Calculated properties

According to DFT (r2SCAN), an O atom (bonded to 1 In, 1 Ga and 1 Zn; 3.40 Å from the defect) at an O vacancy holding two H (charge +2; as one H on metal and a hydroxyl; the missing O was bonded to 2 In and 1 Ga; nearest metals Ga at 1.8 Å, In at 2.4 Å, Zn at 2.9 Å, In at 3.0 Å and In at 3.7 Å) in a-InGaZnO4 model prepared by cooling at 270 K/ps (remark: such values missed their lab check; a learned potential made the glass; the sign means little, as η is near 1) has a quadrupole coupling C_Q of ¹⁷O of 4.08 MHz and a field-gradient asymmetry η of 0.92.